DFT results

r2SCAN predicts that Ag5Al3 [Amm2] has a density of 7.83 g/cm³, an energy above competing phases of 16 meV/atom, a cohesive energy of 3.18 eV/atom and a states at Fermi level of 0.23 per eV per atom.